crystal  space group  method  result
RbGe2SiP3  Pmc21  r²SCAN+rVV10  E_f -0.26 eV/atom
Rh2BiSb (rhodium bismuth antimonide)  P-6m2  DFT (r2SCAN)  orbital-resolved DOS at E_F for Rh 4d (eV⁻¹ per Rh atom) 0.54; orbital-resolved DOS at E_F for Bi 6s (eV⁻¹ per Bi atom) 0.072; orbital-resolved DOS at E_F for Bi 6p (eV⁻¹ per Bi atom) 0.36; orbital-resolved DOS at E_F for Sb 5s (eV⁻¹ per Sb atom) 0.051; orbital-resolved DOS at E_F for Sb 5p (eV⁻¹ per Sb atom) 0.38
V-Ni-Ir compound VNiIr6  Fmmm  DFT (r2SCAN)  DOS at the Fermi level 0.89 per eV per atom
YCuOS  Pmmn  r²SCAN shifted to the HSE06 gap  calculated energy difference ΔE (absorption onset minus band gap) 0.08 eV; threshold energy for direct absorption of 10 per micrometer 3.94 eV; direct contribution to the absorption coefficient at 589 nm 0.00 per μm; limiting efficiency of a 0.5-micrometre-thick solar cell based on the direct absorption spectrum 9.8 %
Ti-Ta-Al compound TiTa2Al2  P4/mbm  DFT (r2SCAN)  interband part of Im ε(ω) at a photon energy of 0.5 eV 29; interband part of Im ε(ω) at a photon energy of 0.75 eV 29; interband part of Im ε(ω) at a photon energy of 1 eV 24; interband part of Im ε(ω) at a photon energy of 1.25 eV 20; interband part of Im ε(ω) at a photon energy of 1.5 eV 20; interband part of Im ε(ω) at a photon energy of 2 eV 16
AsNi2O6Sc  R3  r²SCAN+U shifted to the HSE06 gap  static index of refraction (electronic only) 2.03; high-frequency dielectric constant 4.10; refractive index at a wavelength of 589 nm 2.07; birefringence in the long-wavelength limit 0.015; birefringence at 589 nm 0.016; Abbe number 36
silver tetraiodomercurate  P-42m  r²SCAN+rVV10 shifted to the HSE06 gap  index of refraction at 589 nm for light polarized perpendicular to the c-axis 2.57; refractive index n in the crystallographic c direction at λ = 589 nm 2.56
SrPd2As (strontium palladium arsenide)  Pnma  DFT (r2SCAN)  real permittivity ε′ at 633 nm 6.1; imaginary relative permittivity (2nk) at 633 nm 14
MoMnInC (molybdenum manganese indium carbide)  P-3m1  DFT (r2SCAN)  Mn quadrupolar coupling constant C_Q (absolute value) 1.77 MHz; highest nuclear quadrupole resonance frequency of manganese 0.531 MHz; principal component of the electric field gradient at the indium site -18.2 ×10²¹ V/m²; (V_xx − V_yy)/V_zz at the In site 0.00; In quadrupolar coupling constant C_Q (absolute value) 340 MHz; highest nuclear quadrupole resonance frequency of indium 56.6 MHz
BaP2  Pc  r²SCAN+rVV10  second-order elastic constant C44 26.4 GPa; second-order elastic constant C55 31.6 GPa; second-order elastic constant C66 20.2 GPa; second-order elastic constant C15 -10.8 GPa; second-order elastic constant C25 -0.4 GPa; second-order elastic constant C35 1.3 GPa
Rb2NaCaCl5 (rubidium sodium calcium chloride)  Cmcm  r²SCAN+rVV10  density-of-states mass of conduction electrons 0.52 m_0; effective DOS N_c (T = 300 K) 9.3e+18 cm⁻³; E_CB2 − E_CB1 0.10 eV; hole effective mass m_p* 1.9 m_0; m_h* (DOS) 2.3 m_0; effective density of states in the valence band at 300 K 8.5e+19 cm⁻³
Fr3Ca2Cl7  I4/mmm  r²SCAN+rVV10  mean net atomic charge of Fr from Bader analysis 0.88 e; mean net atomic charge of Ca from Bader analysis 1.59 e; mean net atomic charge of Cl from Bader analysis -0.83 e
HfRh3Ga2  P-3m1  DFT (r2SCAN)  density of states at the Fermi level with spin-orbit coupling 0.69 per eV per atom
Cs2NaMnF6 (cesium sodium manganese fluoride)  I4/mmm  r²SCAN+U  ratio of bulk modulus to shear modulus 1.92; P-wave velocity V_P 3.89 km/s; shear-wave speed c_s 2.15 km/s; average sound velocity 2.40 km/s; T_D 280 K; κ_L,min 0.70 W/(m K)
antiperovskite CSnY3  -  DFT (r2SCAN)  principal component of the electric field gradient at the yttrium site -24.3 ×10²¹ V/m²; (V_xx − V_yy)/V_zz at the Y site 0.00; principal component of the electric field gradient at the tin site 0.00 ×10²¹ V/m²; principal component of the electric field gradient at the carbon site 0.00 ×10²¹ V/m²
Sr-Pt-Zn-Sn compound Sr2Pt3Zn4Sn  P-4m2  DFT (r2SCAN)  Pt 5d orbital occupancy per atom 9.4; occupied Pt 5d band centre relative to E_F -3.00 eV; Zn 3d orbital occupancy per atom 10; occupied Zn 3d band centre relative to E_F -7.32 eV; Sn 5s orbital occupancy per atom 1.7; occupied Sn 5s band centre relative to E_F -7.53 eV
C8H20N22O6  P-1  r²SCAN+rVV10  H–O nearest-neighbor distance 0.98 Å; H–N nearest-neighbor distance 1.02 Å; C–H nearest-neighbor distance 1.09 Å; O–N nearest-neighbor distance 1.25 Å; shortest N–N bond length 1.29 Å; C–N nearest-neighbor distance 1.30 Å
Zr-Bi compound Zr3Bi  I-4  DFT (r2SCAN)  orbital-resolved DOS at E_F for Zr 4d (eV⁻¹ per Zr atom) 0.68; orbital-resolved DOS at E_F for Bi 6s (eV⁻¹ per Bi atom) 0.008; orbital-resolved DOS at E_F for Bi 6p (eV⁻¹ per Bi atom) 0.080
Sc-Zr-Zn compound Sc5ZrZn6  Cmmm  DFT (r2SCAN)  orbital-resolved DOS at E_F for Sc 3d (eV⁻¹ per Sc atom) 1.04; orbital-resolved DOS at E_F for Zr 4d (eV⁻¹ per Zr atom) 1.06; orbital-resolved DOS at E_F for Zn 3d (eV⁻¹ per Zn atom) 0.017
BaZr4Te8 (barium zirconium telluride)  R-3m  r²SCAN+rVV10  real permittivity ε′ at 633 nm 2.6; imaginary relative permittivity (2nk) at 633 nm 4.5
Na3Mn4Te6 (sodium manganese telluride)  C2/m  r²SCAN+rVV10  orbital-resolved DOS at E_F for Mn 3d (eV⁻¹ per Mn atom) 0.17; orbital-resolved DOS at E_F for Te 5s (eV⁻¹ per Te atom) 0.003; orbital-resolved DOS at E_F for Te 5p (eV⁻¹ per Te atom) 0.47
C18H12CuKN2O2  P-1  r²SCAN+rVV10  C–H nearest-neighbor distance 1.08 Å; C–O nearest-neighbor distance 1.30 Å; C–N nearest-neighbor distance 1.33 Å; shortest C–C bond length 1.37 Å; Cu–N nearest-neighbor distance 1.91 Å; K–O nearest-neighbor distance 2.57 Å
WP4O13  P-1  r²SCAN+rVV10  principal component of the electric field gradient at the tungsten site 17.6 ×10²¹ V/m²; (V_xx − V_yy)/V_zz at the W site 0.99
ZrRuGa  P-62m  DFT (r2SCAN)  orbital-resolved DOS at E_F for Zr 4d (eV⁻¹ per Zr atom) 0.44; orbital-resolved DOS at E_F for Ru 4d (eV⁻¹ per Ru atom) 0.21; orbital-resolved DOS at E_F for Ga 4s (eV⁻¹ per Ga atom) 0.013; orbital-resolved DOS at E_F for Ga 4p (eV⁻¹ per Ga atom) 0.11